Calculated properties

Ca4MgTe5 in R-3m, neutral Ca vacancy (site 2 of 2), 30-atom cell, from the pure elements | r²SCAN | formation energy: 5.74 eV
LiLa2AuO2Te2 in P-4m2, tetragonal, neutral Au-on-Te antisite defect, 32-atom cell, from the pure elements | HSE06 (remark: doubtful: it includes the strain energy of another functional's geometry) | formation energy: 2.35 eV
NbMoS2Se2 in No. 187, point defect Va_{Mo}^{0}, 24-atom cell, μi = μi(pure element) | PET-OMAD-S (machine-learned potential) (remark: doubtful: it includes the strain energy of another functional's geometry) | formation energy: 5.28 eV
Sr3YZn4 in No. 123, point defect Va_{Zn}^{0} (5-fold site), 32-atom cell, μi = μi(pure element) | optPBE-vdW (remark: doubtful: it includes the strain energy of another functional's geometry) | formation energy: 1.23 eV
Al5PAsSb3 in R3m, neutral Al vacancy (next to 4 Sb), 40-atom cell, from the pure elements | LDA (remark: doubtful) | formation energy: 2.16 eV
Hf3Zr3TaN8 in No. 166, point defect Va_{N}^{0} (5-fold site), 30-atom cell, μi = μi(pure element) | r²SCAN+SOC (remark: doubtful: it includes the strain energy of another functional's geometry) | formation energy: 3.46 eV
Y6Si2SbTe3 in No. 2, point defect Va_{Te}^{0} (site 2 of 2), 36-atom cell, μi = μi(pure element) | PET-OMat-S (machine-learned potential) | formation energy: 3.72 eV
B2 YIn, point defect C_{i}^{0}, supercell size: 32 atoms, chemical potential limit: Y-rich | MACE-MPA-0 (machine-learned potential) | formation energy: 0.55 eV
SrGa6 in P4/mmm, neutral Ga vacancy (5-fold site), 28-atom cell, Ga-rich | PBEsol | formation energy: 1.00 eV
Fe4PtPd3 in Pmma, neutral Fe vacancy (site 2 of 2), 32-atom cell, from the pure elements | MACE-MPA-0 (machine-learned potential) | formation energy: 1.13 eV
RbLuO2 in No. 194, point defect Va_{O}^{0}, 32-atom cell, μi = μi(pure element) | PBEsol | formation energy: 6.63 eV
K2HN3C3O3 in No. 63, point defect H_{i}^{0}, 24-atom cell, μi = μi(pure element) | PBEsol | formation energy: 1.77 eV
Ca2ScRh7P3 in No. 119, point defect Va_{Ca}^{0}, 26-atom cell, μi = μi(pure element) | LDA (remark: doubtful: it includes the strain energy of another functional's geometry) | formation energy: 4.51 eV
Mg3RuRh2Sn3 in No. 189, point defect Va_{Mg}^{0}, 27-atom cell, μi = μi(pure element) | r²SCAN | formation energy: 1.87 eV
Hf2ZrNbS8 in Pm, neutral S vacancy (site 5 of 8), 24-atom cell, from the pure elements | HSE06+D3(BJ) (remark: doubtful: it includes the strain energy of another functional's geometry) | formation energy: 4.26 eV
Al2S3 in No. 12, point defect Va_{S}^{0} (site 2 of 3), supercell size: 60 atoms, chemical potential limit: Al-rich | PBEsol | formation energy: 1.72 eV
Ta3Ni in No. 223, point defect N_{i}^{0}, supercell size: 32 atoms, chemical potential limit: Ni-rich | PBEsol | formation energy: -0.66 eV
PdNiIn2 in No. 225, point defect Pd_{Ni}^{0}, 32-atom cell, μi = μi(pure element) | HSE06 (remark: doubtful: it includes the strain energy of another functional's geometry) | formation energy: -1.10 eV
La4PdAg3 in No. 25, point defect Va_{Ag}^{0} (site 1 of 3), 32-atom cell, μi = μi(pure element) | r²SCAN | formation energy: 0.90 eV
In8TeS2Se5 in P3m1, neutral In vacancy (site 7 of 8), 48-atom cell, from the pure elements | r²SCAN+rVV10+SOC (remark: doubtful: it includes the strain energy of another functional's geometry) | formation energy: 3.18 eV
MgBeCd2Te4 in No. 8, point defect Va_{Cd}^{0} (site 2 of 2), 48-atom cell, μi = μi(pure element) | PET-OMat-S (machine-learned potential) | formation energy: 1.64 eV
Pd4In3Al in No. 146, point defect Va_{Al}^{0}, 32-atom cell, μi = μi(pure element) | HSE06 (remark: doubtful: it includes the strain energy of another functional's geometry) | formation energy: 2.79 eV
InNiSn in No. 216, point defect Sn_{In}^{0}, 24-atom cell, μi = μi(pure element) | HSE06 (remark: doubtful: it includes the strain energy of another functional's geometry) | formation energy: 0.12 eV
Y5AgCu2 in No. 140, point defect Cu_{Y}^{0} (12-fold site), 32-atom cell, μi = μi(pure element) | LDA (remark: doubtful: it includes the strain energy of another functional's geometry) | formation energy: 1.29 eV